Calculated properties

According to PBE, orthorhombic NiMnCoFe (No. 47) (remark: doubtful: it includes the strain energy of another functional's geometry) has a formation energy of 0.1 eV per atom.
According to r²SCAN, orthorhombic iron diantimonide (No. 58) (started as Pnnm) (remark: doubtful: it includes the strain energy of another functional's geometry) has a formation energy of 0.1 eV per atom. Experiment gives it a formation enthalpy of -15.1 kJ/mol (298 K).
According to PBE+U, monoclinic Mn2K2Rb2O5 (No. 14) has a formation energy of -1.7 eV per atom.
According to SevenNet-l3i5+D3(BJ) (machine-learned potential), hexagonal zirconium(IV) silicate (No. 187) has a formation energy of -2.9 eV per atom. Experiment gives ZrSiO4 (phase not stated) a formation enthalpy of -2033.4 kJ/mol (298 K).
According to r²SCAN, hexagonal Nb2TaCr3C6 (No. 174) (remark: doubtful: it includes the strain energy of another functional's geometry) has a formation energy of 0.1 eV per atom.
At the r²SCAN level, monoclinic Ni2TaTiSi4 (No. 10) (remark: doubtful: it includes the strain energy of another functional's geometry) shows a formation energy of -0.4 eV per atom.
At the LAK level, orthorhombic Pb3Ge5 (No. 25) (remark: doubtful: it includes the strain energy of another functional's geometry) shows a formation energy of 0.2 eV per atom.
At the TPSS level, KNi2PBr (I4mm) (remark: doubtful: it includes the strain energy of another functional's geometry) shows a formation energy of -0.4 eV per atom.